{"compound": "(Ba, Mo)-codoped t-ZrO2 (P42/nmc) with dopants on 6.25% and 6.25% of cation sites, respectively", "system": "stress-free, Zr28Ba2Mo2O64 SQS supercell, one configuration", "method": "HSE06 on r2SCAN+rVV10 geometries", "remark": "the same calculation in r2SCAN+rVV10 missed its lab check; the monoclinic phase is strongly distorted", "ΔE relative to the monoclinic phase [meV per formula unit]": 10.2}